Computed values

1. intermetallic Y2ZrIn (P4/mmm, tetragonal): DFT (r2SCAN) elastic constant (C11) 96.7 GPa, elastic constant (C12) 29.2 GPa, elastic constant (C13) 54.6 GPa, elastic constant (C33) 79.2 GPa, elastic constant (C44) 59.1 GPa, elastic constant (C66) 32.4 GPa
2. C4H5ON2Br (P-1, triclinic): r2SCAN+rVV10 elastic constant (C24) -0.5 GPa, elastic constant (C25) 0.8 GPa, elastic constant (C26) -4.9 GPa, elastic constant (C34) -1.1 GPa, elastic constant (C35) -1.3 GPa, elastic constant (C36) 0.3 GPa
3. KCO2N5 (P21/c): DFT (r2SCAN) elastic constant (C44) 2.6 GPa, elastic constant (C55) 9.6 GPa, elastic constant (C66) 12.4 GPa, elastic constant (C15) -8.1 GPa, elastic constant (C25) -2.4 GPa, elastic constant (C35) -5.8 GPa
4. CaMgGe2O6 (C2/c): DFT (r2SCAN) elastic constant (C46) 16.5 GPa
5. Ag2In2SiSe6 (Cc, monoclinic): r2SCAN+rVV10 elastic constant (C46) -3.6 GPa
6. C2H2BNF4 (P2_1, monoclinic): r2SCAN+rVV10 (remark: elastically unstable) elastic constant (C11) 28.1 GPa, elastic constant (C12) 17.3 GPa, elastic constant (C13) 6.2 GPa, elastic constant (C22) 27.7 GPa, elastic constant (C23) 5.5 GPa, elastic constant (C33) 28.1 GPa
7. KMgCoH6 (potassium magnesium cobalt hydride) (P312, trigonal): DFT (r2SCAN) elastic constant (C11) 80.9 GPa, elastic constant (C12) 29.3 GPa, elastic constant (C13) 14.2 GPa, elastic constant (C33) 46.8 GPa, elastic constant (C44) 11.4 GPa, elastic constant (C15) -5.0 GPa
8. Y5Ni2Te (I4/mcm): DFT (r2SCAN) elastic constant (C11) 90.3 GPa, elastic constant (C12) 49.5 GPa, elastic constant (C13) 54.3 GPa, elastic constant (C33) 79.7 GPa, elastic constant (C44) 37.1 GPa, elastic constant (C66) 15.3 GPa
9. Ba3Sb4O (P2_1/c, monoclinic): r2SCAN+rVV10 elastic constant (C11) 43.1 GPa, elastic constant (C12) 19.7 GPa, elastic constant (C13) 19.8 GPa, elastic constant (C22) 40.8 GPa, elastic constant (C23) 27.0 GPa, elastic constant (C33) 55.4 GPa
10. KYbS2 (potassium ytterbium sulfide) (R-3m, rhombohedral): DFT (r2SCAN) elastic constant (C11) 91.1 GPa, elastic constant (C12) 23.6 GPa, elastic constant (C13) 26.1 GPa, elastic constant (C33) 74.6 GPa, elastic constant (C44) 27.5 GPa, elastic constant (C14) 9.9 GPa
11. Rh3SiB (P2_1/m, monoclinic): DFT (r2SCAN) elastic constant (C11) 283 GPa, elastic constant (C12) 187 GPa, elastic constant (C13) 247 GPa, elastic constant (C22) 307 GPa, elastic constant (C23) 208 GPa, elastic constant (C33) 314 GPa
12. CaIr2SiAs (P4/nmm, tetragonal): DFT (r2SCAN) elastic constant (C11) 206 GPa, elastic constant (C12) 151 GPa, elastic constant (C13) 124 GPa, elastic constant (C33) 224 GPa, elastic constant (C44) 56.4 GPa, elastic constant (C66) 63.7 GPa
13. V2Rh3 (Immm): DFT (r2SCAN) elastic constant (C44) 125 GPa, elastic constant (C55) 51.1 GPa, elastic constant (C66) 129 GPa
14. K2Na2Eu4Ta2O13 (C2/c, monoclinic): DFT (r2SCAN) elastic constant (C11) 133 GPa, elastic constant (C12) 52.6 GPa, elastic constant (C13) 61.7 GPa, elastic constant (C22) 199 GPa, elastic constant (C23) 49.2 GPa, elastic constant (C33) 165 GPa
15. manganese orthoarsenate (P2_1/c, monoclinic): r2SCAN+U elastic constant (C44) 29.5 GPa, elastic constant (C55) 36.4 GPa, elastic constant (C66) 34.8 GPa, elastic constant (C15) 10.6 GPa, elastic constant (C25) -1.0 GPa, elastic constant (C35) 5.4 GPa
16. YFe2In (Pmma): DFT (r2SCAN) elastic constant (C44) 49.4 GPa, elastic constant (C55) 24.1 GPa, elastic constant (C66) 77.8 GPa
17. intermetallic Ti2Pd2Au (Cmcm, orthorhombic): DFT (r2SCAN) elastic constant (C44) 29.8 GPa, elastic constant (C55) 65.6 GPa, elastic constant (C66) 60.4 GPa
18. ordered Bi2Se1.5S1.5 (Pmc2_1, orthorhombic): r2SCAN+rVV10 elastic constant (C44) 23.7 GPa, elastic constant (C55) 5.4 GPa, elastic constant (C66) 33.2 GPa
19. ordered Hf1.5Zr0.5N (P-3m1, trigonal): DFT (r2SCAN) elastic constant (C11) 362 GPa, elastic constant (C12) 74.4 GPa, elastic constant (C13) 96.6 GPa, elastic constant (C33) 355 GPa, elastic constant (C44) 72.2 GPa, elastic constant (C14) -37.4 GPa
20. Nb4Zn2C (niobium zinc carbide) (Fd-3m, cubic): DFT (r2SCAN) elastic constant (C11) 347 GPa, elastic constant (C12) 124 GPa, elastic constant (C44) 77.9 GPa
21. intermetallic ScMo3 (Immm, orthorhombic): DFT (r2SCAN) elastic constant (C11) 295 GPa, elastic constant (C12) 119 GPa, elastic constant (C13) 158 GPa, elastic constant (C22) 271 GPa, elastic constant (C23) 136 GPa, elastic constant (C33) 270 GPa
22. intermetallic BaZnGa6 (P4/mmm, tetragonal): DFT (r2SCAN) elastic constant (C11) 88.3 GPa, elastic constant (C12) 45.1 GPa, elastic constant (C13) 32.4 GPa, elastic constant (C33) 130 GPa, elastic constant (C44) 37.7 GPa, elastic constant (C66) 29.0 GPa
23. Ca2ScAlS5 (calcium scandium aluminum sulfide) (Cmc2_1, orthorhombic): DFT (r2SCAN) elastic constant (C11) 133 GPa, elastic constant (C12) 31.0 GPa, elastic constant (C13) 22.1 GPa, elastic constant (C22) 87.2 GPa, elastic constant (C23) 44.7 GPa, elastic constant (C33) 60.5 GPa
24. C16H18N2O9 (P1): r2SCAN+rVV10 elastic constant (C44) 11.6 GPa, elastic constant (C55) 3.7 GPa, elastic constant (C66) 9.0 GPa, elastic constant (C14) -0.2 GPa, elastic constant (C15) 0.8 GPa, elastic constant (C16) -0.6 GPa
25. TaCr2B4 (tantalum chromium boride) (Immm, orthorhombic): DFT (r2SCAN) elastic constant (C44) 223 GPa, elastic constant (C55) 228 GPa, elastic constant (C66) 266 GPa
26. Y5Fe2Te2 (yttrium iron telluride) (Cmcm, orthorhombic): r2SCAN+rVV10 elastic constant (C44) 44.2 GPa, elastic constant (C55) 30.5 GPa, elastic constant (C66) 43.1 GPa
27. BaAl4Sb2O12 (I4/m, tetragonal): DFT (r2SCAN) elastic constant (C16) -33.8 GPa
28. intermetallic Ag2Au2Zn3 (C2/m, monoclinic): DFT (r2SCAN) elastic constant (C44) 48.4 GPa, elastic constant (C55) 26.5 GPa, elastic constant (C66) 40.3 GPa, elastic constant (C15) -7.0 GPa, elastic constant (C25) -0.7 GPa, elastic constant (C35) 12.3 GPa
29. CrRhP (chromium rhodium phosphide) (Pnma, orthorhombic): DFT (r2SCAN) elastic constant (C11) 272 GPa, elastic constant (C12) 122 GPa, elastic constant (C13) 110 GPa, elastic constant (C22) 276 GPa, elastic constant (C23) 144 GPa, elastic constant (C33) 335 GPa
30. Y3Si2 (Immm): DFT (r2SCAN) elastic constant (C44) 26.3 GPa, elastic constant (C55) 63.4 GPa, elastic constant (C66) 73.9 GPa
31. intermetallic Zr6RhPt (I4/mmm, tetragonal): DFT (r2SCAN) elastic constant (C11) 189 GPa, elastic constant (C12) 110 GPa, elastic constant (C13) 92.5 GPa, elastic constant (C33) 150 GPa, elastic constant (C44) 65.5 GPa, elastic constant (C66) 57.7 GPa
32. MnTiTe4 (manganese titanium telluride) (C2/m, monoclinic): r2SCAN+rVV10 elastic constant (C44) 15.6 GPa, elastic constant (C55) 12.3 GPa, elastic constant (C66) 21.1 GPa, elastic constant (C15) -2.7 GPa, elastic constant (C25) -2.2 GPa, elastic constant (C35) -7.6 GPa